Computed values

1. monoclinic AgCoY$_{4}$ (C2/c), (100) face, 4.1-Å-thick slab: HISS (remark: doubtful) work function 2.82 eV
2. TaNbMoMn (F-43m), (110) surface, 8.8 Å film: hybrid DFT (HSE06) work function 4.57 eV
3. rhombohedral AuBaPd$_{2}$ (R$\bar{3}$m), (10$\bar{1}$0) face, 8.0-Å-thick slab: optB88-vdW work function 3.89 eV
4. KTe$_{2}$Zr, slab model of the (11$\bar{2}$0) surface, approximately 8 Å thick, indexed in the ordered unit cell, with Cs on the outermost K sites: HSEsol work function 3.00 eV
5. hexagonal Al$_{2}$Sc (P6/mmm), (11$\bar{2}$0) face, 8.9-Å-thick slab: DFT (r2SCAN) work function 4.22 eV
6. orthorhombic AsCo$_{2}$LaN (Cmcm), (100) face, 7.5-Å-thick slab: DFT (r2SCAN) work function 3.57 eV
7. tetragonal Si$_{2}$VZr$_{2}$ (P4/mbm), (100) face, 9.9-Å-thick slab: DFT (PBEsol) work function 3.78 eV
8. Co5Ge3 (P63/mcm), (10-11) surface, 5.6 Å film: DFT (PBEsol) work function 4.64 eV
9. Ba3Sr, (001) film, about 14 Å thick ({110} on the underlying cubic axes), with La for the outermost Ba: DFT (PBEsol) work function 2.78 eV
10. MnTe2 (P-3m1), sheet, 3 layers: DFT (LDA) work function 4.92 eV
11. tetragonal CaCo$_{4}$Sn$_{6}$ (I$\bar{4}$2m), (001) face, 13.9-Å-thick slab: DFT (PBEsol) work function 4.55 eV
12. orthorhombic NiScTi (Pnma), (001) face, 14.7-Å-thick slab: r2SCAN+rVV10 work function 3.03 eV
13. tetragonal InIrY$_{2}$ (P4/mmm), (110) face, 9.7-Å-thick slab: r2SCAN+SOC work function 3.47 eV
14. hexagonal Cu$_{2}$Hf (P6/mmm), (10$\bar{1}$1) face, 20.1-Å-thick slab: HSEsol work function 4.17 eV
15. tetragonal Ni$_{3}$Sc$_{2}$Y (P4/mmm), (110) face, 6.8-Å-thick slab: HSE12s work function 3.37 eV
16. trigonal BiHfSbZr (P$\bar{3}$m1), (11$\bar{2}$0) face, 10.3-Å-thick slab: BEEF-vdW work function 4.15 eV
17. tetragonal Al$_{3}$Fe$_{4}$Si (P4/mmm), (110) face, 4.0-Å-thick slab: PBEsol+SOC work function 4.55 eV
18. Ge2SbTe4 (C2/m), (110) surface, 11.6 Å film: HSEsol work function 4.65 eV
19. monoclinic AgAuCuSn (P2$_{1}$/m), (010) face, 9.0-Å-thick slab: r2SCAN+SOC work function 4.54 eV
20. Ag3Cu7 (P4/mmm), (110) surface, 8.0 Å film: HSE12s work function 4.38 eV
21. Ir4Co, (0001) film, about 11 Å thick ({111} on the underlying cubic axes), with Rh for the outermost Ir: DFT (LDA) work function 5.49 eV
22. tetragonal AgTi$_{4}$Zn (P4/mmm), (110) face, 4.2-Å-thick slab: DFT (PBEsol) work function 4.15 eV
23. hexagonal Al$_{3}$CuNb$_{2}$ (P6$_{3}$/mmc), (10$\bar{1}$0) face, 13.3-Å-thick slab: HISS work function 4.20 eV
24. orthorhombic CoY$_{3}$ (Pnma), (100) face, 3.4-Å-thick slab: DFT (r2SCAN) work function 2.72 eV